Computed values

When the reaction of the OH⁻ anion with SiH(GeH3)F–GeH3 (model compound for SiGe) that cleaves the Si–Ge linkage in water (3 added explicit waters, c(etchant) = 1 mol/L, along the associative path) is calculated with LC-ωPBE-D3(BJ)/SMD//B3LYP-D4 (remark: this method missed its lab check; ωB97M-V's barriers for Ge and SiGe are far above those from measured etch rates), the Gibbs free energy barrier at 25 °C (largest rise from the reactants or any preceding minimum) is 35.3 kJ/mol and the log10(k_Eyring/s⁻¹) per bond at 25 °C with 1 mol/L etchant is 6.6.
We ran DFT (PBEsol) on intragranular diffusion of Si in bulk Ir (remark: the same calculation in r2SCAN missed its lab check) and found that its relative stability of substitutional Si (energy above the lowest-energy Si state there) is 0.00 eV and its relative stability of the Si_Ir–V_Ir pair (energy above the most stable Si state there) is 1.73 eV.
When the boron interstitial (B_i) in Ta (#136) (most favorable position, B 7-fold coordinated by Ta) is calculated with DFT (r2SCAN), the energy quantum of the softest of the three localised boron vibrations with the host held fixed is 52 meV, the B LVM energy (middle of 3 modes, fixed host) is 57 meV and the ħω_max of the three B modes (fixed host) is 103 meV.
When the hydrogen–tin complex (H_i–Sn_In) in zinc-blende InP (lowest-energy structure taken separately for each charge) is calculated with hybrid DFT (HSE06), the ΔEf (q = 0) at a hydrostatic volume change ΔV/V0 = -1.5% is 57 meV, the ΔEf (q = 0) at a hydrostatic volume change ΔV/V0 = +1.5% is -60 meV, the formation energy shift for q = 0 under -2% in-plane biaxial strain on (001), energetically preferred orientation is 63 meV, the formation energy shift for q = 0 under +2% in-plane biaxial strain on (001), energetically preferred orientation is -82 meV, the ΔE_form (-1% strain, uniaxial stress ∥ [110], q = 0, most stable orientation) is -4 meV and the ΔE_form (+1% strain, uniaxial stress ∥ [110], q = 0, most stable orientation) is -40 meV.
When La on Zr's site next to a vacancy of O in monoclinic ZrO2 (P21/c) (charge +2, spin 1/2, on the O site with 3 Zr at a mean 2.09 Å, about C1 symmetry, nucleus: Zr with 7 O at 2.04 to 2.25 Å, 2.21 Å from the atom with the most spin) is calculated with r2SCAN on HSE06 geometries, the ⁹¹Zr nuclear quadrupole coupling constant (NQCC) is 24.9 MHz and the local spin population from Voronoi analysis is -0.013 electrons.
When the lithium–magnesium complex (Li_i–Mg_Ga) in wurtzite GaN (#186) (lowest-energy structure taken separately for each charge) is calculated with DFT (r2SCAN) (remark: not checked against measurements), the relaxation volume in charge state 0 is 6.9 Å3, the slope of the defect formation energy versus biaxial strain in the (001) plane (tensile positive) for charge state 0 is -154 meV/%, the lowest slope of formation energy vs. tensile strain among defect orientations, uniaxial stress along [100], charge 0 is -57 meV/% and the dE_f/dε for uniaxial stress ∥ [100] (ε > 0 in tension, q = 0, max. over orientations) is -42 meV/%.
We ran optB88-vdW//rev-vdW-DF2 on the reaction Pt(CH3)3(Cp)* → Pt(CH3)2(Cp)* + CH3* on Si-terminated PtSi(011) (axes b < a < c) precovered with 3.8 N(CH3)2 per nm² (surface cell area 1.58 nm²) (remark: the same calculation in rev-vdW-DF2 missed its lab check on clean surfaces' barriers) and found that its activation energy from the adsorbed reactant is 0.93 eV and its ETS relative to the gas-phase reactant is 0.22 eV.
We ran binary-encounter-Bethe (BEB) theory on Hartree-Fock orbitals with an ωB97M-V threshold on gaseous AlMe2Et (name: ethyldimethylaluminium) (remark: this method missed its lab check) and found that its maximum total electron-impact ionization cross section is 14.9 Å².
We ran DFT (r2SCAN) on an O atom (bonded to 1 Ga and 3 Zn; 2.44 Å from the defect) at an O vacancy holding one H (charge +1; as H on metal; the missing O was bonded to 2 Ga and 1 Zn; nearest metals Ga at 1.7 Å, Zn at 2.0 Å, Ga at 2.5 Å, Zn at 2.9 Å and Ga at 3.1 Å) in amorphous Ga-Zn-O with Ga:Zn = 2:1 (remark: not checked against measurements; a learned potential made the glass; includes a lasting rearrangement of the glass; without the cell's charged background, about 0.2 eV higher per unit of positive charge; with the core hole its sign may differ) and found that its O 1s BE shift (initial state only) vs. mean O BE of the defect-free film is 0.46 eV and its initial-state contribution to the O 1s binding energy shift, referenced to the same atom with no defect present is 0.40 eV.
When Er on C's site in C (Fd-3m) (charge +1, no free-carrier scattering, 1e20 defects/cm³, 300 K, relaxation-time approximation) is calculated with r2SCAN + T-matrix and Boltzmann transport (remark: this method missed its lab check on dopants that give free carriers; may not be converged in the phonon mesh; rough, as its electronic state depends on the k-points; its structure depends on the supercell's size), the frequency at which the cumulative κL reaches 50% of its total is 13 THz and the phonon mean free path ℓ at which the normalised accumulated κ is 50% is 83 nm.
We ran rev-vdW-DF2 on O2 adsorbed on Ru(10-15) precovered with 2.4 Me-amd per nm² (1.69 nm² cell, Me-amd: N,N'-dimethylacetamidinate) (remark: this method missed its lab check on clean surfaces; an adsorbed state may be short-lived; it may split as it lands; the clean surface's cell may differ in width) and found that its weakening of adsorption relative to the clean surface (positive if weaker) is 0.37 eV.
When a cobalt atom occupying a lanthanum lattice site (Co_La) in A-type La2O3 (Δμi = 0 for all elements, relative to the elemental phases) is calculated with r2SCAN with HSE06 band edges (remark: not checked against measurements), the defect formation energy E^f for a mid-gap Fermi level is 6.85 eV and the favoured charge state with the Fermi energy at the middle of the band gap is -1 e.
When Ir on Si's site in 3C-SiC (F-43m) (net spin 0 μB at charge +1 and 1 μB at charge 0) is calculated with hybrid DFT (HSE06), the mass-weighted atomic displacement between the relaxed +1 and 0 charge states is 0.70 amu^½ Å and the maximum atomic displacement between charge states +1 and 0 is 0.06 Å.
When an O atom (neighbours Ga at 1.86 Å (which has 4 O), Ga at 1.87 Å (5 O), Ga at 2.09 Å (5 O)) in amorphous In-Ga oxide (In:Ga = 1:5) (defect-free, quenched sample 3, 1 eV broadening, energy scale calibrated to ZnO's measured peak) is calculated with LAK with a full core hole on r2SCAN geometries (remark: not checked against measurements; a learned potential made the glass), the absolute height of the 1st of 3 peaks in the oxygen K-edge absorption spectrum is 1.34 Mb, the σ_peak (O K-edge, 2nd of 3 peaks) is 0.93 Mb and the O K-edge absorption cross section at the 3rd of 3 peaks is 0.41 Mb.
When a surface Si atom (bonded to O and 2 Si, and to I of the adsorbate; 1.6 Å below the adsorbate-free surface's top heavy atom) beside reacted SiH2I2 (split into H2ISi (on Ge) and I (on Si)) on Si0.5Ge0.5(100) with every Si–Ge dimer saturated by OH (on Si) and H (on Ge), adjacent dimers in a row oppositely oriented (surface coverage 0.82 nm⁻²) is calculated with PBEsol ΔSCF on r2SCAN+rVV10 geometries (remark: its lab check passed, but had no case like this; one random arrangement of the alloy; other products may be lower), the EB(Si 2p3/2) (adsorbate-free surface E_vac = 0, calibrated to one experimental line) is 105.09 eV and the XPS chemical shift of Si 2p3/2 from the substrate component is 1.33 eV.
We ran r2SCAN+rVV10 on a vacuum-separated ZrO2 (001) slab containing 6 cation planes and constructed from the non-centrosymmetric orthorhombic structure (space group Pca2_1) (polar axis along c, 1×2 supercell, positive face with 2 added OH⁻ and negative face with 2 added H⁺, 1 substitutional La on Zr and 1 interstitial H per 53 Å² cell, dopants in the outermost cation plane on the positive side) (remark: not checked against measurements) and found that its mean Δ bond vector, doped vs undoped, cation layer 1 from the positive end of the polarization is 0.32 Å, its mean Δ bond vector, doped vs undoped, cation layer 2 from the positive end of the polarization is 0.16 Å, its mean Δ bond vector, doped vs undoped, cation layer 3 from the positive end of the polarization is 0.05 Å, its mean Δ bond vector, doped vs undoped, cation layer 4 from the positive end of the polarization is 0.02 Å, its mean Δ bond vector, doped vs undoped, cation layer 5 from the positive end of the polarization is 0.01 Å and its mean Δ bond vector, doped vs undoped, cation layer 6 from the positive end of the polarization is 0.00 Å.
When polar orthorhombic (Pca21) ZrO2 with Y on 3.12% of the cation sites and V on 3.12% of the cation sites (zero stress, single Zr30YVO64 SQS cell, homogeneous polarization switching with polar and spacer layers interchanged) is calculated with DFT (PBEsol) (remark: not checked against measurements), the switching barrier Eb is 25.9 meV per formula unit, the end-point energy difference of the switching path (final minus initial) at fixed dopant arrangement is -0.9 meV per formula unit and the ferroelectric polarization Ps along c, half of the total reversal 2P_s is 49.6 μC cm⁻².
When gaseous Cu(NH3) (name: amminecopper) is calculated with PBE0-D3(BJ)//ωB97X-D3(BJ) (remark: not checked against measurements), the EA_ad (anion is a loosely bound fragment complex) is 0.83 eV and the VDE of the anion (dissociated into weakly bound fragments) is 1.32 eV.
When a shorted VN/PbZr0.5Ti0.5O3/VN ferroelectric capacitor (tetragonal P4mm film, all layers (001)-oriented) (17 cation planes thick, ending in (Zr,Ti)O2, ordered alloy, rock-salt VN strained to fit the film, abrupt single-domain model) is calculated with LDA on r2SCAN+rVV10 geometries (remark: the same calculation in HSE06 missed its lab check; sensitive to spin; carriers spilled into the film in r2SCAN+rVV10, so barriers and fields reflect a pinned band edge, not the interface), the electron Schottky barrier height with polarization pointing away from the interface is 0.35 eV, the electron injection barrier at the electrode to which the polarization points is -0.29 eV, the p-type SBH (polarization away from the interface) is 2.00 eV and the p-type SBH (polarization into the interface) is 2.63 eV.
When a niobium atom occupying a gallium lattice site (Nb_Ga) in cubic GaAs (q = +1, 1 unpaired spin) is calculated with hybrid DFT (HSE06) (remark: from a small supercell, whose images affect the defect strongly), the Nb self-force constant along the softest principal axis is 13.6 eV/Å², the on-site force constant of Nb along the intermediate principal axis is 13.6 eV/Å² and the largest eigenvalue of the on-site force-constant matrix of Nb is 15.5 eV/Å².
When the etch step (*Ge)(*GeH)2Ge(CH3) + H2O(g) → (*Ge)(*GeH)Ge(CH3)(OH) + *GeH2 (H2O breaking the Ge-Ge chain bond) on hydrogen-terminated germanium (110) with one Ge-H bond per top-layer atom (1.36 nm² surface cell) is calculated with r2SCAN+rVV10 (remark: this method missed its lab check on barriers; a higher saddle may lie on the way; the saddle covers only part of the step), the activation energy from the adsorbed state is 2.32 eV, the E(TS) − E(separated reactants) is 2.12 eV and the backward activation energy Ea,b is 0.74 eV.
We ran DD-PBE0 on HSE06 geometries on a strontium atom occupying a gallium lattice site (Sr_Ga) in monoclinic Ga2O3 (charge +2, spin 3/2, on the Ga site with 6 O at a mean 2.00 Å, about Cs symmetry, nucleus: O with 2 Ga at 1.87 Å and 1 Sr at 2.34 Å, 3.82 Å from the atom with the most spin) (remark: a lower, rearranged state exists; a state with opposed spins is lower; the ground state is unsure; the sign means little, as η is near 1) and found that its ¹⁷O NQCC is -7.24 MHz.
When dissolved Ga in Ni2Si (#62) (Δμi ≤ 0 and vacancy E_f ≥ 0 as the only bounds on the rich limits, no limits from other compounds) is calculated with RPBE on r2SCAN geometries (remark: the same calculation in r2SCAN missed its lab check), the Q (V_Ni mechanism, equilibrium, Ni-rich, from the most stable site) is 4.64 eV and the Si-rich equilibrium activation enthalpy of diffusion via V_Ni, with its most stable site as the zero of energy is 1.56 eV.
We ran r2SCAN+rVV10 on the reaction Ga(CH3)3(g) → Ga(CH3)2* + CH3* (dissociative adsorption; Ga(CH3)2 goes to the Sb atom and CH3 to the In atom) at two bonded surface atoms (bare In and bare Sb) on clean InSb (110) (1.80 nm² surface cell) and found that its change in activation energy on including ZPE, with the adsorbed state as the initial state is 0.01 eV, its ΔE_ZPE of the TS with respect to the separated reactants is 0.04 eV, its ΔE_ZPE of adsorption, prior to reaction is 0.04 eV and its ΔZPE of reaction (separated reactants → product) is 0.03 eV.
When the Mo(CH2CHCHCH2)3 adsorbate on Mo(110) is calculated with detailed balance with unit sticking on rev-vdW-DF2 (remark: this method missed its lab check on binding energies; some starts fell apart, so it may be short-lived), the log₁₀ of the desorption rate coefficient in s⁻¹ at 200 °C is -55.2, the log₁₀ of the desorption rate coefficient in s⁻¹ at 300 °C is -42.1 and the log₁₀ of the desorption rate coefficient in s⁻¹ at 400 °C is -33.0.
When the tantalum–gallium complex (Ta_Sn–Ga_Sn) in rutile SnO2 (#136) (charge +1, spin 1/2, about Cs symmetry, nucleus: Sn with 6 O at 2.05 to 2.09 Å, 4.73 Å from the atom with the most spin, mean of 2 alike) is calculated with DD-PBE0 on HSE06 geometries (remark: the isotropic part lacks core polarization), the Fermi contact term of the ¹¹⁹Sn hyperfine interaction is 19.3 MHz and the anisotropic ¹¹⁹Sn hyperfine coupling constant b (A∥ = a + 2b) is -1.09 MHz.
We ran r2SCAN ΔSCF on the hydrogen–hafnium complex (H_i–Hf_Al) in rhombohedral AlLaO3 (charge 0, atom: O with 1 Al at 1.85 Å, 1 Hf at 2.02 Å and 4 La at 2.55 to 3.00 Å, 2.0 Å from the defect) (remark: such values missed their lab check) and found that its O 1s core-electron binding energy shift (ΔCEBE) relative to the pristine lattice is 0.29 eV, its initial-state contribution to the O 1s core-level shift relative to the perfect crystal is 0.40 eV and its final-state contribution to the O 1s core-level shift relative to the perfect crystal is -0.11 eV.
We ran hybrid DFT (HSE06) on interstitial H near the HfO2/Ge(001) interface (1.2 Å into the Ge from interface 2, the lower (001) face of Ge against HfO2, bonded to 1 O at charge +1, bonded to 1 O at charge -1) (remark: one site in one model; includes a wider rearrangement of the stack; the H stays a proton, with its electrons on the stack's own atoms; its depth differs with its charge; this method missed its lab check) and found that its trap energy ET − EV for the +1/-1 transition, referenced to the Ge valence band is 0.60 eV, its distance of the (+1/-1) trap level below EC of Ge is 0.07 eV, its ε(+1/-1) − E_VBM, a-HfO2 is 2.40 eV and its thermodynamic transition level (+1/-1), energy below the conduction band minimum of amorphous HfO2 is 3.16 eV.
We ran HSE06 (relaxed in HSE06) on interstitial H in amorphous In-Si-O with an In/Si atomic ratio of 14/1 (18 potential electron traps sampled, Fermi level at the conduction band bottom) (remark: a learned potential made the glass; not checked against measurements) and found that its proportion of sites with equilibrium charge state +1 is 100 %.
When Nb substituting for one Si atom at a depth of 5.4 Å in Sc-terminated ScSi(010) (axes c < a < b) is calculated with RPBE on rescaled rev-vdW-DF2 geometries (remark: the same calculation in rev-vdW-DF2 missed its lab check on pure metals), the Nb_Si defect formation energy with chemical potentials from solid Nb and solid Si is 3.51 eV.
We ran RPBE on r2SCAN geometries on Re migration by the vacancy mechanism in Mo3Si (Pm-3n) (on Mo's site, paired with a vacancy of Mo) (remark: not checked against measurements; activation energies built on it missed their lab check) and found that its migration barrier in all three dimensions is 2.83 eV and its peak energy of the highest impurity–vacancy exchange step, measured from the most strongly bound impurity–vacancy pair is 2.81 eV.
We ran r2SCAN+rVV10//rev-vdW-DF2 on Cu(hfac)2 adsorbed on Al/Cu-terminated θ-CuAl2(101) (hfac: hexafluoroacetylacetonate) (remark: the same calculation in rev-vdW-DF2 missed its lab check; a bond is so stretched that an adsorbate may be little more than its pieces; some starts fell apart, so it may be short-lived) and found that its adsorption energy, with more negative values meaning stronger binding is -4.08 eV and its formation energy relative to Cu(s), H2O(g), CH4(g), HF(g) and H2(g) is 17.83 eV.